Calculated properties

CuAg₃Pb₂Te₆ [P1] | HSE06 hybrid DFT | density of electronic states g(E) within roughly 0.4 eV on either side of the Fermi level 0.257 states/eV per atom
HfNbN [P4/nmm] | r2SCAN+SOC | density of electronic states g(E) within roughly 0.4 eV on either side of the Fermi level 0.469 states/eV per atom
TaMoCuAl8 [Cm], neutral Cu-on-Al antisite (next to 7 Al, 3 Cu and 2 Mo), 33-atom cell | r2SCAN+SOC (remark: doubtful: the average over energy may be far from the value at the Fermi level itself, and can even change the other way) | density of electronic states g(E) within roughly 0.4 eV on either side of the Fermi level 0.248 states/eV per atom
FeNi₅ [Amm2] | r2SCAN meta-GGA | density of electronic states g(E) within roughly 0.4 eV on either side of the Fermi level 0.996 states/eV per atom | spin polarization near EF -70.39 % | largest single-site spin moment (m_max) 3.035 μ_B